DFT results

We ran r²SCAN on Fe2Ni (Cmcm) and found that its μ_Ni is 0.93 μB.
We ran r²SCAN on ScAg3Au12 (P4/mmm) and found that its main component Vzz of the EFG tensor at Sc is 0.23 ×10²¹ V/m², its EFG asymmetry parameter η at the Sc site is 0.00, its absolute value of eQV_zz/h at the scandium nucleus is 1.21 MHz and its highest NQR transition frequency for Sc is 0.259 MHz.
When CoNiAs (Pnma) is calculated with r²SCAN, the volume per atom is 12 A^3/atom.
We ran r²SCAN on SrPu(BO3)2 (R-3) and found that its net magnetic moment μ is 0.4 μB per atom.
We ran r²SCAN on Pd5Zn2In (I4/mmm) and found that its DOS at the Fermi level is 0.28 per eV per atom.
When Co2Mn3S8 (C2/m) is calculated with r²SCAN, the main component Vzz of the EFG tensor at Co is 1.43 ×10²¹ V/m², the EFG asymmetry parameter η at the Co site is 0.08, the absolute value of eQV_zz/h at the cobalt nucleus is 14.5 MHz and the highest NQR transition frequency for Co is 3.10 MHz.
When MgHfGa2 (P4/mmm) is calculated with r²SCAN, the volume per atom is 17 A^3/atom.
We ran r²SCAN on HfNbV (Imma) and found that its nearest-neighbour Nb–V distance is 2.66 Å and its nearest-neighbour Hf–V distance is 3.02 Å.